Computed values

RPBE ΔSCF on r2SCAN+rVV10 geometries predicts that a surface Co atom (bonded to 9 Co, and to S of the adsorbate; 0.1 Å above the adsorbate-free surface's top heavy atom; one of 2 alike) beside intact adsorbed PhSH on pristine Co(0001) (coverage 1.19 per nm²) (remark: its lab check passed, but had no case like this; its calibration, in a metal, may not carry over; at best metastable, as a reacted form is lower; about the mean of a spin-split line) has a Co 2p3/2 binding energy (referenced to the Fermi level, calibrated to one measured line) of 778.18 eV.